Computed values

Crystal & Space group & Method & Result \\
\hline
monoclinic Gd1 Na1 S4 Si1 & #4 & r2SCAN shifted to the HSE06 gap & refractive index at long wavelengths 2.18; electronic permittivity 4.74; refractive index at 589 nm 2.26; birefringence at long wavelengths 0.084; birefringence at 589 nm 0.100; Abbe number 21 \\
monoclinic Ag1 Cl5 Fe1 Tl1 & #15 & r2SCAN+U+rVV10 shifted to the HSE06 gap & refractive index at long wavelengths 2.00; electronic permittivity 3.99; refractive index at 589 nm 2.16; birefringence at long wavelengths 0.064; birefringence at 589 nm 0.870; onset of direct absorption at 1 per μm 1.94 eV \\